Computed values

PET-OMAD-S (machine-learned potential) run on SrInClBr2 in #11 finished: bulk modulus = 15 GPa
SevenNet-0 (machine-learned potential) run on La4AlInO in #107 finished: bulk modulus = 53 GPa